Crystal, System, Functional, Remark, Result
pristine (110) surface of NiAl, "reaction MoO2Cl2 → MoOCl2* + O*, slab cell with a surface area of 0.92 nm²", r²SCAN+rVV10, other bonds change too, dTS(Mo–O) of the bond cleaved in the reaction 2.76 angstrom; lower bound on the imaginary frequency of the transition state 67 cm^-1
bare tungsten(110), "reaction MoOF4 → MoF4* + O*, slab cell with a surface area of 1.13 nm²", r²SCAN+rVV10, -, dTS(Mo–O) of the bond cleaved in the reaction 2.35 angstrom; lower bound on the imaginary frequency of the transition state 101 cm^-1; ZPE correction to ETS (reference: separated reactants) -0.02 eV
a-Al2O3 (F coverage: 7.2 nm⁻²), "reaction MoF6 → MoF5* + F*, slab cell with a surface area of 1.11 nm²", r²SCAN+rVV10, one patch of a glass that a learned potential made; the slab has a lower form, dTS(Mo–O) of the bond formed in the reaction 1.82 angstrom; dTS(F–Al) of the bond formed in the reaction 1.68 angstrom; dTS(Mo–F) of the bond cleaved in the reaction 2.74 angstrom; lower bound on the imaginary frequency of the transition state 76 cm^-1; ZPE correction to ETS (reference: separated reactants) 0.02 eV
α-cristobalite SiO2(101) with 4.9 single silanols per nm², "reaction O-MoCl4* + H2O → O-MoCl3(OH)* + HCl (co-reactant's ligand exchange; following O-H* + MoCl5 → O-MoCl4* + HCl; the grafted Mo is bonded to one O of the surface), 1.63 nm² cell", r²SCAN+rVV10, -, "d(Mo–O) at the TS (bond formed) 1.94 angstrom; d(H–O) at the TS (bond formed) 1.00 angstrom; d(H–Cl) at the TS (bond formed) 1.39 angstrom; transition-state interatomic distance of the O–H bond broken in the reaction, smaller of two values 1.46 angstrom; transition-state interatomic distance of the O–H bond broken in the reaction, larger of two values 1.61 angstrom; TS bond length of the Mo–Cl bond that is cleaved 3.40 angstrom"
hydroxylated m-ZrO2(-111) slab carrying 4.5 bridging OH per nm², "reaction MoOF4 → MoOF3* + F*, slab cell with a surface area of 1.33 nm²", r²SCAN+rVV10, -, dTS(Mo–O) of the bond formed in the reaction 1.89 angstrom; dTS(F–Zr) of the bond formed in the reaction 1.95 angstrom; dTS(Mo–F) of the bond cleaved in the reaction 3.17 angstrom; lower bound on the imaginary frequency of the transition state 24 cm^-1
OH-terminated amorphous TiO2 (4.1 OH nm⁻²), "reaction MoO2Cl2 → MoO2Cl* + Cl*, slab cell with a surface area of 1.46 nm²", r²SCAN+rVV10, one patch of a glass that a learned potential made, dTS(Mo–O) of the bond formed in the reaction 2.35 angstrom; dTS(Cl–Ti) of the bond formed in the reaction 2.38 angstrom; dTS(Mo–Cl) of the bond cleaved in the reaction 2.79 angstrom; lower bound on the imaginary frequency of the transition state 23 cm^-1
"a-Si2N2O surface with 1.7 NH2 nm⁻², 3.4 OH nm⁻² and 3.4 NH nm⁻²", "reaction Mo(CO)6 → Mo(CO)5* + CO, slab cell with a surface area of 1.18 nm²", r²SCAN+rVV10, one patch of a glass that a learned potential made; the slab has a lower form, dTS(Mo–O) of the bond formed in the reaction 2.73 angstrom; dTS(Mo–C) of the bond cleaved in the reaction 2.71 angstrom; lower bound on the imaginary frequency of the transition state 127 cm^-1; ZPE correction to ETS (reference: separated reactants) -0.02 eV
OH-terminated 4H-SiC(0001) (one OH per surface Si atom), "reaction Mo(CO)6 → Mo(CO)5* + CO, slab cell with a surface area of 0.98 nm²", r²SCAN+rVV10, on the hexagonally stacked one of this polytype's two terraces, dTS(Mo–O) of the bond formed in the reaction 3.34 angstrom; dTS(Mo–C) of the bond cleaved in the reaction 3.23 angstrom; lower bound on the imaginary frequency of the transition state 86 cm^-1; ZPE correction to ETS (reference: separated reactants) -0.03 eV
amorphous HfO2 with 6.7 OH per nm², "reaction MoF6 → MoF5* + F* (with one of the surface's O pulled off it and onto the Mo in the product's settled form), 1.19 nm² cell", r²SCAN+rVV10, one patch of a glass that a learned potential made; other bonds change too, dTS(Mo–O) of the bond formed in the reaction 1.75 angstrom; dTS(F–Hf) of the bond formed in the reaction 3.12 angstrom; dTS(Mo–F) of the bond cleaved in the reaction 2.14 angstrom; lower bound on the imaginary frequency of the transition state 54 cm^-1; ZPE correction to ETS (reference: separated reactants) 0.04 eV
unpassivated a-InGaZnO4 surface, "reaction MoO2Cl2 → MoO2Cl* + Cl* (dissociative adsorption), lateral cell size 1.16 nm²", r²SCAN+rVV10, one patch of a glass that a learned potential made, TS bond length of the new Mo-O bond 2.21 angstrom; TS bond length of the new Cl-Zn bond 2.73 angstrom; TS bond length of the scissile Mo-Cl bond 3.13 angstrom